formula & symmetry & case & functional & remark & result \\
\hline
one F atom on free-standing graphene with a divacancy rebuilt as three pentagons and three heptagons & - & - & HSE06-D3(BJ) on r2SCAN+rVV10 geometries & r2SCAN+rVV10 missed the one such barrier measured; bonds of the sheet break open; the atom probably desorbs more easily than it passes; partly strain, at r2SCAN+rVV10's lattice constant & sheet-crossing barrier Eb referenced to the landing site 4.29 eV \\
Si-N cleavage reaction in the SiN_x wet etch by aqueous HF (model cluster SiF₃-NHSiH₃) & - & 1 further explicit water, etchant at 1 mol/L, associative path & LC-ωPBE-D3(BJ)/SMD//B3LYP-D4 & this method missed its lab check; the change with temperature is unreliable; rough, as its top isn't a saddle; ωB97M-V's Si-N barriers are far below those from measured etch rates & base-10 logarithm of the per-bond Eyring rate in s⁻¹ at 80 °C and an etchant concentration of 1 mol L⁻¹ 4.0 \\
theta-Al₂O₃ & - & Mg_Al center, charge +1, spin 1, on the Al site with 6 O at a mean 1.93 Å, about Cs symmetry, nucleus: O with 3 Al at 1.76 to 1.90 Å, 2.95 Å from the atom with the most spin, mean of 2 alike & HSE06 hybrid DFT & - & ¹⁷O principal hyperfine coupling constant (smallest in magnitude) 0.21 MHz; intermediate-magnitude principal value of the ¹⁷O hyperfine tensor 0.31 MHz; oxygen-17 hyperfine interaction tensor eigenvalue farthest from zero -9.63 MHz; core-polarization contribution to the ¹⁷O isotropic hyperfine coupling constant 2.64 MHz \\
the gas-phase oxidative addition PtCl2(CO) + H2S → PtH(SH)Cl2(CO) & - & - & PW6B95-D3(BJ)//ωB97X-D3(BJ) & the same calculation in ωB97M-V missed its lab check on transition metals' reaction enthalpies; a species has a lower, rearranged form & ΔH of reaction at 298 K -19.4 kJ mol⁻¹ \\
near-interfacial O_i defect in the SiO₂-on-4H-SiC(11-20) structure & - & 0.0 Å from interface 1 in a-SiO₂, bonded to 3 Si for q = +2 and to 2 Si for q = -2 & HISS & one site in one model; a metastable level in HSE06; the defect moves or rebonds away from this site; the same calculation in HSE06 missed its lab check & thermodynamic charge-state transition energy (-1/-2) measured from the valence band top of 4H-SiC 2.40 eV \\
second transition state in the aqueous cleavage of the Ge-O bond of Ge(GeH3)2(OH)-OGeH3 (a cluster model of germanium's native oxide) by HF & - & 3 further explicit waters, etchant at 1 mol/L, associative path; at this point: Ge-O breaks & B3LYP-D4/C-PCM & - & Ge–O distance to the leaving group 2.628 Å; absolute value of the imaginary frequency 125 cm^-1 \\
baddeleyite-type HfO₂ & - & Sc_Hf-Y_Hf complex, charge -1, spin 1/2, about C1 symmetry, nucleus: O with 3 Hf at 2.04 to 2.18 Å, 2.7 Å from the atom with the most spin & r2SCAN on HSE06 geometries & this charge is never the stable one & ∫(ρ↑ − ρ↓) dV over the atom's Voronoi cell 0.065 electrons \\
TS for inward diffusion of N at Al-terminated Al₃Ti(110) & - & 10.0 at./nm² of adsorbed N (7 per simulation cell), path linking the weakest-bound atom's most stable surface and subsurface (to 2.15 Å depth) sites, others as surface spectators & rev-vdW-DF2 & the layer reconstructs the surface, and other reconstructions may be lower; the highest saddle may be that of a move along the surface; the saddle leads to a state with a displaced host atom & vertical offset of N above the highest atoms of the clean substrate 0.28 Å; shortest N–Al distance 1.77 Å; shortest N–Ti distance 2.05 Å; distance from N to its nearest N neighbor in the adlayer 3.01 Å; AIM atomic charge q_N -2.00 e \\
monoclinic Ga₂O₃ & - & C_O-Fe_Ga complex, charge +3, spin 2, on the Ga site with 6 O at a mean 2.00 Å and the O site with 3 Ga at a mean 1.87 Å, about Cs symmetry, nucleus: Fe with 3 O at 1.97 to 2.15 Å and 1 C at 2.49 Å, part of the defect and with the most spin & DD-PBE0 on HSE06 geometries & transition-metal guests' couplings missed their lab check; the orbital term is left out, and may be large & ⁵⁷Fe isotropic HFC constant -9.54 MHz; anisotropic ⁵⁷Fe hyperfine coupling constant b (A∥ = a + 2b) 6.10 MHz \\
Ge & Fd-3m & Si on Ge's site at the perfect screw dislocation, Burgers vector 1/2⟨110⟩, line along ⟨110⟩, core structure: glide set, reconstructed with a double period, one defect per 16.1 Å of line & HSE06 on r2SCAN geometries & not checked against measurements; an electronic state is unsure & equilibrium charge state q at the dislocation core for EF = E_VBM + 48% of Eg 0.00 e; stable q (bulk site, EF 48% of the way from VBM to CBM) 0.00 e \\
4H-SiC & P63mc & Cl on C's site next to Sc on Si's site, 4H polytype, charge +1, spin 1/2, on the quasi-cubic site of C and the quasi-cubic site of Si, about Cs symmetry, nucleus: C with 4 Si at 1.87 to 1.89 Å, 4.37 Å from the atom with the most spin, mean of 2 alike & DD-PBE0 on HSE06 geometries & - & A_iso(¹³C) 36.6 MHz; axial component b of the carbon-13 hyperfine tensor (A∥ = a + 2b) 1.20 MHz; ∫(ρ↑ − ρ↓) dV over the atom's Voronoi cell 0.016 electrons \\
(110) facet of CuCl & - & reaction Cu(PMe3)2* + Cl* → Cu vacancy + CuCl(PMe3)2(g) at a top Cu atom (originally bonded to 3 Cl), A = 1.60 nm² per surface cell & RPBE//r2SCAN+rVV10 & not checked against measurements; a state may be metastable; the whole slab distorted, so it may not be the real surface & energy cost of releasing the etch product from the surface into the gas phase -0.11 eV \\
Pt₂Al₃ & #164 & freestanding nanowire (growth direction [10-10], diameter 0.75 nm), 20 atoms/cell, cell formula Al₁₂Pt₈, 300 K, I ∥ wire axis & RPBE on rescaled r2SCAN geometries & not checked against measurements; partly reconstructed from the ideal cut; a lower structure may have been missed; gapped, so only thermal carriers conduct and the value is very unsure & ballistic conductance 0.564 G₀; ballistic Landauer conductance per cross-sectional area G/A 0.0974 ×10¹⁵ S/m²; area-normalized ballistic conductance relative to bulk 0.205; σ/σ_bulk (same constant τ) 0.0366 \\
OH-terminated α-quartz SiO₂(0001) (9.7 geminal silanols/nm²) & - & etch step (*O)SiF3 + HF(g) + iPrOH(g) → *OH + CH3(CH(CH3)(OH))(g) + SiF4(g) (HF breaking the last Si-O back bond, with iPrOH as the proton's relay; once the site has reacted with 1 HF), A = 1.44 nm² per surface cell & transition-state theory on RPBE//r2SCAN+rVV10 & r2SCAN+rVV10 missed its lab check on barriers & log10 of the kinetic constant in s⁻¹ for the adsorbed molecule passing over the barrier at 25 °C -23.3; log10 of the kinetic constant in s⁻¹ for the adsorbed molecule passing over the barrier at 250 °C -8.7; log10 of the kinetic constant in s⁻¹ for the adsorbed molecule passing over the barrier at 600 °C -0.9 \\
wurtzite AlN & P63mc & Ga on Al's site next to Zn on Al's site, charge 0, spin 1/2, about Cs symmetry, nucleus: Al with 4 N at 1.89 to 1.90 Å, 2.89 Å from the atom with the most spin & DD-PBE0 on HSE06 geometries & the isotropic part lacks core polarization & isotropic ²⁷Al HFCC 6.41 MHz; axial part b of the aluminum-27 hyperfine interaction (A∥ = A_iso + 2b) 0.39 MHz \\
ZrN & #225 & vacancy-mediated Ga diffusion, N-site species + V_N pair, chemical-potential range cut off by elemental precipitation or spontaneous vacancies, stability against other compounds not imposed & r2SCAN meta-GGA & this method missed its lab check; diffusion in real samples may be far faster & diffusion activation energy at the equilibrium vacancy concentration under Zr-rich conditions 3.15 eV; diffusion activation energy at the equilibrium vacancy concentration under N-rich conditions 5.36 eV \\
Ta(110) (clean surface) & - & ordered monolayer of the carboxylic acid C3H6O2 (R-COOH → RCOO* + ½ H2, R = ethyl), grafting density 3.72 molecules/nm², 2 per simulation cell & r2SCAN+rVV10 on rev-vdW-DF2 geometries & this kind of calculation missed its lab check; such changes were mostly too negative; a carboxylate has bent over, and binds through its carbon too & coating-induced work function change -1.55 eV \\
a-HfOF₂ & - & ligand transfer F* + Sn(acac)2 → acac* + SnF(acac), which hands acac to a top Hf atom (originally bonded to 6 F), A = 1.39 nm² per surface cell & RPBE//r2SCAN+rVV10 & not checked against measurements; one site of one small amorphous model & initial-state adsorption energy E_ads (negative values indicate binding) 0.26 eV; reaction energy at infinite separation of both reactants and products -0.47 eV; reaction energy from the separated reactants to the adsorbed products, before desorption -0.16 eV; desorption energy of the product molecule -0.31 eV \\
vapor-phase ligand metathesis of MoO(CH₃)₃Cl with Al(CH₃)₃ giving MoO(CH₃)₄ and Al(CH₃)₂Cl & - & - & transition-state theory with Eckart tunneling on r2SCAN-D4//ωB97X-D3(BJ) & not checked against measurements; a lower saddle may exist; overstated, as the saddle lies below the reactants & log10 of the high-pressure-limit rate constant (cm³ molecule⁻¹ s⁻¹) at 100 °C -13.0; log10 of the high-pressure-limit rate constant (cm³ molecule⁻¹ s⁻¹) at 200 °C -13.5; log10 of the high-pressure-limit rate constant (cm³ molecule⁻¹ s⁻¹) at 300 °C -13.8; log10 of the high-pressure-limit rate constant (cm³ molecule⁻¹ s⁻¹) at 400 °C -14.0 \\
amorphous Ga-Zn oxide (Ga:Zn = 1:5) & - & O atom (bonded to 2 Ga and 1 Zn at 1.83 to 1.96 Å), defect-free, quenched sample 4 & r2SCAN meta-GGA & such values missed their lab check; a learned potential made the glass & ¹⁷O C_Q 4.92 MHz; EFG asymmetry parameter η 0.66 \\
amorphous In-Ga-O with In:Ga = 3:1 & - & In atom (bonded to 5 O; to 6 O without the defect; 2.41 Å from the defect) at an O vacancy holding one H (charge +1; as H on metal; the missing O was bonded to 3 In and 1 Ga; nearest metals Ga at 2.0 Å, In at 2.1 Å, In at 2.2 Å, In at 2.4 Å and In at 3.6 Å) & r2SCAN meta-GGA & such values missed their lab check, which had only other elements; a learned potential made the glass & ¹¹⁵In nuclear quadrupole coupling constant (C_Q) -123 MHz; EFG asymmetry parameter η 0.60 \\
amorphous In-Ga-Zn-O (In:Ga:Zn = 2:1:1) & - & hydroxyl's O at interstitial H (charge +1) & r2SCAN with a full core hole & such values missed their lab check; a learned potential made the glass; some sites aren't minima in HSE06; some sites include a lasting rearrangement of the glass & site-averaged O K-edge XANES onset energy (4 sites with 1 In, 1 Ga, and 1 Zn nearest neighbors, 0.25 Mb cross-section criterion, 1 eV broadening, energy scale aligned with the measured ZnO peak) 533.68 eV; mean O K-edge onset energy of the 3 sites coordinated by 1 In and 2 Zn (at a cross section of 0.25 Mb, 1 eV broadening, aligned to the experimental ZnO peak) 533.70 eV; O K-edge XAS centroid (528–548 eV, 1 eV broadening, calibrated to the measured ZnO peak, averaged over 33 sites) 539.36 eV; O K-edge XANES centroid energy (min. of 33 sites, range 528–548 eV, broadening 1 eV, calibrated to the expt. ZnO peak) 538.77 eV; O K-edge absorption centroid (528–548 eV, 1 eV broadening, calibrated to the measured ZnO peak, maximum over 33 sites) 540.12 eV; dispersion (1 s.d.) of oxygen K-edge X-ray absorption centroids across 33 sites 0.31 eV \\
amorphous In-Ga-Zn-O (In:Ga:Zn = 1:3:6) & - & O atom (bonded to 1 Ga and 3 Zn; 3.01 Å from the defect) at an O vacancy holding one H (charge +1; as H on metal; the missing O was bonded to 4 Zn; nearest metals Zn at 1.8 Å, Zn at 2.1 Å, Zn at 2.7 Å, Zn at 2.8 Å and Ga at 3.5 Å) & r2SCAN meta-GGA & not checked against measurements; a learned potential made the glass; without the cell's charged background, about 0.2 eV higher per unit of positive charge; with the core hole its sign may differ & ΔEB(O 1s, initial state) with respect to the pristine-film O average -0.28 eV; O 1s binding energy shift without final-state effects, relative to the same atom in the absence of the defect 0.16 eV \\
amorphous Ga-Zn oxide (Ga:Zn = 2:1) & - & Ga atom (bonded to 4 O; 3.84 Å from the defect) at interstitial H (charge -1; as H on metal; nearest metals Zn at 1.6 Å, Zn at 1.7 Å, Zn at 2.8 Å, Ga at 3.0 Å and Zn at 3.1 Å) & r2SCAN meta-GGA & not checked against measurements; a learned potential made the glass; usually not the lowest form at this charge; without the cell's charged background, about 0.2 eV higher per unit of positive charge; with the core hole its sign may differ & ΔEB(Ga 1s, initial state) with respect to the pristine-film Ga average -0.07 eV; Ga 1s binding energy shift without final-state effects, relative to the same atom in the absence of the defect -0.07 eV \\